According to DFT-r2SCAN, TlInRuH₆ (P312) has an elastic modulus C33 of 51.38 GPa, an elastic modulus C44 of 12.94 GPa, a ν_H of 0.319, a polycrystalline longitudinal sound velocity of 3.338 km/s, a S-wave velocity of the polycrystalline material of 1.722 km/s and an elastic Debye temperature θ_D of 246.4 K.
According to r²SCAN+rVV10, SnWS₄ (Cm) has a DOS near E_F (about ±0.2 eV) of 0.257 states/eV per atom.
At the PBEsol+DMFT level, BeMn₄Se₂Te₃ (Cm) (remark: not the ground state) shows a highest long-lived on-site d-electron moment in the paramagnetic (PM) phase of 4.836 μ_B and a maximum instantaneous local moment of a d shell of 4.853 μ_B.
At the DFT-PBEsol level, KAuSe₂O₈ (P-1) (on the lattice of RbAuSe2O8) (remark: without LO-TO splitting) shows a top zone-centre optical mode of 940 cm^-1.
According to r²SCANh, In₆PSb₅ (C222) has an average volume per atom of 33.1 Å³ per atom.
At the DFT-r2SCAN level, Ge₃C (R3m) (-2.25% uniaxial strain along [11-20]) (remark: doubtful) shows an electrical resistivity at 300 K of 55.9 micro-ohm cm.
At the DFT-PBEsol level, Mn2Ni3Cu (P4/mmm) shows a density ρ of 8.885 g/cm3, an average nearest-neighbor distance of 2.472 angstrom, a lattice constant a of 2.498 angstrom, a lattice parameter c of 10.46 angstrom and an average distance from the Ni site to its 12 nearest neighbors of 2.488 angstrom.
At the r²SCAN+SOC level, Pr₂Co₃CuB₄ (C222) shows a theoretical band gap of 0.00 eV.
According to DFT-PBEsol, InScO3 (R3c) has a directionally averaged long-wavelength refractive index of 2.198 and a birefringence Δn (n_e − n_o) of -0.070.
At the vdW-DF-cx level, MgSc3Ir2 (P4/mmm) shows a DOS near E_F (about ±0.2 eV) of 0.475 states/eV per atom.
At the DFT-r2SCAN level, Pd₄Zn₂InSn (P4/mmm) shows a theoretical band gap of 0.00 eV.
According to DFT-r2SCAN, HfSn₂GeO₈ (Cmm2) has a lowest zone-center optical phonon frequency (negative if imaginary) of 98.66 cm^-1, an average lattice thermal conductivity at room temperature of 21.41 W/mK and an orientation-averaged phonon thermal conductivity at room temperature for isotopically pure material of 21.88 W/mK.
At the HISS level, K2BaMoWO8 (R3m) shows a max. Γ phonon freq. (computed cell) of 1004 cm^-1.
At the DFT-r2SCAN level, Cu₂Pt₃ (P-3m1) (on the lattice of Cu2Al3) shows an average nearest-neighbor distance of 2.465 angstrom and an average Pt-site bond length (first coordination sphere) of 2.668 angstrom.
At the DFT-r2SCAN level, Hg₄ZnSTe₄ (Cm) shows an average distance d_avg from Hg to the 4 nearest atoms of 2.793 angstrom.
At the DFT-r2SCAN level, YBiO2F2 (P-4m2) shows a median of the optical transition energies of 7.502 eV.